## LuYFe4 (No. 216)
DFT-PBEsol results
density of states within about 0.2 eV of the Fermi level: 0.929 states/eV per atom
spin polarisation near the Fermi level: 10.41 %
largest spin moment on one atom: 1.658 μB

## Au3AgSn4 (No. 10)
DFT-PBEsol results
density of states within about 0.2 eV of the Fermi level: 0.367 states/eV per atom

## delta-NbN
DFT-r2SCAN results
density of states within about 0.2 eV of the Fermi level: 0.488 states/eV per atom

## AuInSe2 (No. 156)
DFT-PBE results
density of states within about 0.2 eV of the Fermi level: 0.188 states/eV per atom
mean Fermi velocity: 3.203 10⁵ m/s

## TaAg (No. 129)
LAK results
density of states within about 0.2 eV of the Fermi level: 0.793 states/eV per atom
mean Fermi velocity: 4.267 10⁵ m/s

## Au4In3Sn (Pmm2), +3% biaxial strain in the (010) plane, other dimensions held
DFT-PBEsol results
remark: doubtful: the k-mesh, or the interpolation on it, may be too coarse
density of states within about 0.2 eV of the Fermi level: 0.326 states/eV per atom

## ScTaNO (No. 187), same cell size and shape as ScTaCO
TPSS results
density of states within about 0.2 eV of the Fermi level: 0.653 states/eV per atom

## Al (Ia-3d)
DFT (LDA) results
density of states within about 0.2 eV of the Fermi level: 0.735 states/eV per atom

## Ca2TiGeAs4 (No. 82)
PBE+rVV10L results
remark: doubtful
density of states within about 0.2 eV of the Fermi level: 0.099 states/eV per atom

## ZrTi2N3 (No. 164), (0001)-plane biaxial strain: -1.5%
DFT-PBE results
density of states within about 0.2 eV of the Fermi level: 0.353 states/eV per atom

## 1T-TiSe2, (0001)-plane biaxial strain: -0.8%
LDA+SOC results
density of states within about 0.2 eV of the Fermi level: 0.332 states/eV per atom
mean Fermi velocity: 4.303 10⁵ m/s

## TiTaSi4 (No. 22), (001)-plane biaxial strain: -4.5%
DFT-PBE results
density of states within about 0.2 eV of the Fermi level: 0.312 states/eV per atom
energy relative to the unstrained cell: 74.40 meV/atom
mean in-plane stress, positive in tension: -19.83 GPa